DFT results

Calculations on C₁₄H₁₆N₂O₆ [P1̄] (at p = 2 GPa) with r²SCAN+D3(BJ) yield a lowest optical phonon at the zone centre (negative if imaginary) of 64.58 cm⁻¹. With MACE-MPA-0 (machine-learned potential), we obtain for Nb4VC4 [I4/m] an elastic constant C44 of 111.6 GPa, a Poisson's ratio (Hill average) of 0.255, a longitudinal speed of sound in a polycrystal of 7.482 km/s, a transverse speed of sound in a polycrystal of 4.289 km/s and an elastic Debye temperature of 619.1 K. With r2SCAN meta-GGA, we obtain for ordered Ti₀.₇₅Hf₀.₂₅C [Cmmm] a lattice constant a of 6.244 Å, a lattice constant b of 8.830 Å, a lattice constant c of 3.128 Å, a density of 7.129 g/cm³, a mean distance to the nearest neighbour of 2.190 Å and a shortest distance from C to its first shell of neighbours of 2.170 Å. Calculations on Ru₃Ta₂V [P6₃/mmc] with MACE-MPA-0 (machine-learned potential) yield a shear modulus (Hill average) of 68.55 GPa, a Young's modulus (Hill average) of 189.7 GPa, an elastic constant C11 of 392.4 GPa, an elastic constant C12 of 219.6 GPa, an elastic constant C13 of 206.3 GPa and an elastic constant C33 of 397.7 GPa. With HISS, we obtain for Mg₂S₅Se₂Sn₅ [R3m] (-2.4% (101̄0) biaxial strain) a density of states within about 0.4 eV of the Fermi level of 0.030 states/eV per atom. Calculations on Sr2Y2O5 [P4/mmm] with r2SCAN meta-GGA yield a mean electron mass of 0.39 electron masses. With MGGAC, we obtain for InAlS2 [C2/c] a mean electron mass of 0.15 electron masses. Calculations on B6As5Sb [Pm] (-1% biaxial strain in the (100) plane) with GFN1-xTB (tight binding) yield a hole mass (harmonic mean over directions) of 0.204 m_e, an energy relative to the unstrained cell of 3.113 meV/atom and a mean in-plane stress, positive in tension of -3.735 GPa.